Simulation summary

According to r²SCAN+rVV10, a free-standing (011) film of 8 cation layers cut from monoclinic (P21/c) ZrO2 (with 1 × (O replaced by 2 F) on each face per 38 Å² cell) (remark: not checked against measurements) has a cation layer 1 effective coordination number (layers numbered from the surface, mean of top and bottom) of 5.7, a cation layer 2 effective coordination number (layers numbered from the surface, mean of top and bottom) of 6.7, a cation layer 3 effective coordination number (layers numbered from the surface, mean of top and bottom) of 6.8 and a cation layer 4 effective coordination number (layers numbered from the surface, mean of top and bottom) of 6.7.
At the r²SCAN+rVV10 level, a slab model of the orthorhombic Pbcn HfO2 (011) surface (free-standing, 3 cation layers) (bare slab, Miller indices for a 4.9 × 5.7 × 5.2 Å cell) (remark: not checked against measurements; the film left that phase as it relaxed, and what it became depends on the search) shows a cation layer 1 effective coordination number (layers numbered from the surface, mean of top and bottom) of 4.6 and a cation layer 2 effective coordination number (layers numbered from the surface, mean of top and bottom) of 5.4.